DFT results

At the HSE06 level, Si substituting for O (site 2 of 5) in beta-MgMoO4 (space group C2/m) (1 in 32) shows a lattice constant a of 10.34 Å, a lattice constant b of 9.185 Å, a lattice constant c of 7.294 Å, a mean distance from the doped site to its nearest neighbour of 1.712 Å and a change in volume per atom of 2.051 %.
According to HSE06, the (100) surface of tetragonal In3TiZr4 (space group #139) (10.8 Å film) has a density of states within about 0.2 eV of the Fermi level of 0.695 states/eV per atom.
At the GGA-PBEsol level, orthorhombic PbSnMn (space group #46) shows a mean distance from Pb to its 15 nearest neighbours of 3.274 Å.
According to LDA, monoclinic BiTl5Te4 (space group #12) (remark: doubtful: the gap is so narrow that the bands may be inverted) has a mean electron effective mass of 0.18 electron masses.
According to HISS, Co2HfSi2 (space group I4/mmm) has a density of states within about 0.4 eV of the Fermi level of 0.259 states/eV per atom.
At the HSE06 level, monoclinic AlKTe2 (space group #15) shows a theoretical band gap of 3.0 eV.
At the HSE06 level, tungsten at the manganese position (WMn) in triclinic PdMnO4 (space group #2) (1 in 6) (remark: doubtful: the moment doesn't fit the electron count, so bands are partly filled on this k-mesh) shows a theoretical widest gap near the Fermi level of 0.828 eV, a theoretical gap between filled and empty levels of 0.000 eV, a net spin moment of the cell of 2.75 μB and a largest spin moment on one atom of 3.039 μB.
At the HSE06 level, the (010) surface of monoclinic PdBa2PH (space group #11) (8.8 Å film) shows a surface energy of 0.5 J/m².
At the r²SCAN level, zinc at the aluminum position (ZnAl) (next to 11 Al and 1 Ge) in tetragonal Al8Ge (space group #139) (1 in 24) shows a lattice constant a of 8.538 Å, a lattice constant c of 3.968 Å, a mean distance from the doped site to its 12 nearest neighbours of 2.821 Å and a change in volume per atom of 0.023 %.
At the GGA-PBEsol level, carbon at the nitrogen position (CN) in tetragonal PdBaN (space group #131) (1 in 8) shows a substitution energy of 1.6 eV.
According to PET-OMAD-S (machine-learned potential), monoclinic GaAlInP3 (space group #8) has a shear modulus (Hill average) of 34.06 GPa, a Young's modulus (Hill average) of 87.47 GPa, a highest zone-centre vibration of the computed cell of 454.7 cm⁻¹, an energy of mixing from InGa2P3 and InAl2P3 in the C2/m structure of -2.426 meV/atom, a Poisson's ratio (Hill average) of 0.284 and a Vickers hardness (empirical estimate) of 5.143 GPa.
At the r²SCAN level, tetragonal PbCaOPo (space group #129) shows an energy of mixing from Pb2OPo and Ca2OPo in the P4/nmm structure of 130.6 meV/atom.